DFT results

At the r²SCAN ΔSCF on r²SCAN+rVV10 geometries level, an F atom (bonded to Cl, and to Hf of the surface; F-Cl 1.85 Å, F-surface Hf 2.29 Å) of intact adsorbed ClF3 on bare monoclinic HfO2(-111) (coverage 0.76 per nm²) (remark: not checked against measurements; at best metastable, as a reacted form is lower) shows an initial-state part of the F 1s shift (relative to F bonded to Cl in gaseous ClF3, 1.71 Å from its heavy neighbour) of 0.41 eV.